formula & symmetry & system & method & smallest eigenvalue of the on-site force-constant matrix of Ge [eV/Å²] & on-site IFC of Ge (intermediate axis) [eV/Å²] & on-site IFC of Ge (stiffest axis) [eV/Å²] \\
\hline
4H-SiC & P6$_{3}$mc & $\mathrm{Ge_{C}}$ center, 4H phase, neutral defect on the C h site & hybrid DFT (HSE06) & 27.4 & 28.2 & 28.2 \\